{"compound": "trigonal SnSi4C", "space_group": "P3m1, trigonal", "system": "-0.8% biaxial strain in the (0001) plane", "method": "DFT (r2SCAN)", "cell volume per atom [Å³/atom]": 18.5}
{"compound": "tetragonal Fe2CoNi", "space_group": "P4/mmm, tetragonal", "method": "PET-OMat-S (machine-learned potential)", "formation energy from the elements [eV atom⁻¹]": 0.01}
{"compound": "monoclinic Al5PAs2Sb2", "space_group": "Cm, monoclinic", "method": "MACE-MPA-0 (machine-learned potential)", "G_Hill [GPa]": 31.40, "Young's modulus E in the Hill approximation [GPa]": 81.69}
{"compound": "cubic cobalt aluminide (CoAl)", "space_group": "P2_13, cubic", "system": "+1.2% biaxial strain in the (111) plane", "method": "DFT (PBEsol)", "cell volume per atom [Å³/atom]": 11.9}
{"compound": "HfTi3Si4", "space_group": "Pmn21", "system": "Pmn21 order with 20% unlike pairs", "method": "LAK", "remark": "doubtful: it includes the strain energy of another functional's geometry", "configurational energy relative to the ordered P21/m structure containing 30% unlike pairs [meV atom⁻¹]": -6.706}
{"compound": "Hf4CN3", "space_group": "R-3m", "system": "+3% uniaxial strain along [0001]", "method": "PET-OMat-S (machine-learned potential)", "E(ε) − E(0) [meV atom⁻¹]": 10.82, "longitudinal stress in uniaxial tension (+) or compression (−) [GPa]": 9.774}
{"compound": "hexagonal CuY3S3TeSe", "space_group": "P-6, hexagonal", "method": "PET-OMAD-S (machine-learned potential)", "cell volume per atom [Å³/atom]": 34.3}
{"compound": "InAlO3", "space_group": "Cm", "method": "HSE06@PBE", "calculated lowest direct bandgap [eV]": 3.732}
{"compound": "tetragonal ScGaN2", "space_group": "P-4m2, tetragonal", "method": "PET-MAD-S 1.6 (machine-learned potential)", "formation energy from the elements [eV atom⁻¹]": -1.20}
{"compound": "AlB5N6", "space_group": "P3m1", "system": "+2% uniaxial strain along [1-100], other dimensions held", "method": "HSE06@PBE", "calculated E_g [eV]": 4.86}
{"compound": "PbSnBr4", "space_group": "P4/nmm", "method": "hybrid DFT (HSE06)", "calculated lowest direct bandgap [eV]": 2.440}
{"compound": "tetragonal strontium magnesium tungstate (Sr2MgWO6)", "space_group": "I4/m, tetragonal", "system": "-3% biaxial strain in the (001) plane, other dimensions held", "method": "DFT (PBE)", "E(ε) − E(0) [meV atom⁻¹]": 23.91, "average in-plane normal stress (+ tensile, − compressive) [GPa]": -10.42}
{"compound": "cubic Pr2ZnTiO6", "space_group": "Fm-3m, cubic", "method": "PBEsol+U", "total magnetic moment per atom [μB per atom]": 0.40}
{"compound": "KYTi2O6", "space_group": "Amm2", "method": "SevenNet-l3i5 (machine-learned potential)", "frequency of the lowest Γ-point optical mode (negative values denote imaginary frequencies) [cm-1]": -89.30}
{"compound": "cubic strontium fluoride", "method": "DFT (PBEsol)", "calculated lowest direct bandgap [eV]": 7.037}
{"compound": "orthorhombic TaTiN2", "space_group": "Imm2, orthorhombic", "system": "+3% biaxial strain in the (010) plane, other dimensions held", "method": "PET-OMat-S (machine-learned potential)", "E(ε) − E(0) [meV atom⁻¹]": 38.97, "average in-plane normal stress (+ tensile, − compressive) [GPa]": 18.82}